Calculated properties

CaZrN2 (space group R-3m); r2SCAN; shear modulus G 133 GPa; modulus of elasticity 319 GPa
Be2 Os1 (space group I4/mmm); r2SCAN; shear modulus G 47.4 GPa; modulus of elasticity 132 GPa